| compound | space group | method | imaginary dielectric function ε2 (interband only) at 3 eV | imaginary dielectric function ε2 (interband only) at 5 eV |
|---|---|---|---|---|
| tetragonal niobium gallium phosphide (Nb5GaP2) | I4/mcm, #140 | r2SCAN | 15 | 12 |
| monoclinic Sc4CPS2 | P2/m, #10 | r2SCAN | 8.5 | 8.5 |